Computed values

## AsLiPdRh [No. 129]
DFT (r2SCAN) results
remark: the magnetic order is undecided
total magnetic moment per atom: 0.00 μB/atom

## FeO [P-62m]
r2SCAN+U results
crystallographic density D_x: 5.84 g/cm3
decomposition energy (negative if stable): 112 meV/atom
experiment: FeO (wüstite, NaCl type, Fm-3m): density = 5.7 g/cm³ (iron-deficient Fe1-xO)